With HISS, we obtain for tetragonal Cu2IrMg (P4/mmm, No. 123) a calculated energy gap of 0.00 eV.
With r2SCAN+D3(BJ)-ATM, we obtain for AlGaSe5 (I-4) (at 2 GPa) a calculated energy gap of 1.92 eV.